Computed values

AlZr$_{3}$N$_{2}$ (P6$_{3}$/mmc, #194) / phonons alone in r2SCAN, at 300 K / conduction-electron mean free path at room temperature calculated with r2SCAN plus any correction for spin-orbit interaction 4.3 nm / ρ$_{ph}$(300 K) 64.63 μΩ·cm
ReTcB$_{4}$ (Pmma, #51) / the Boltzmann equation for a metal (on r2SCAN's electron-phonon coupling, with PBEsol's spin-orbit correction) / conduction-electron mean free path at room temperature calculated with r2SCAN plus any correction for spin-orbit interaction 17.2 nm / intrinsic (phonon-limited) resistivity ρ$_{e}$-ph at room temperature (r²SCAN plus SOC correction, if any) 6.83 μΩ·cm / line resistivity at 8 nm linewidth and 300 K (square cross-section, r2SCAN with any spin-orbit coupling correction) 6.4 μΩ·cm / Drude relaxation time at room temperature (r2SCAN, with any spin-orbit correction) 22.8 fs / ρ$_{max}$/ρ$_{min}$ over directions (r2SCAN, SOC-corrected where applicable) 5.30 / ρ$_{ph}$(300 K) along the best-conducting direction (r2SCAN, SOC-corrected where applicable) 3.22 μΩ·cm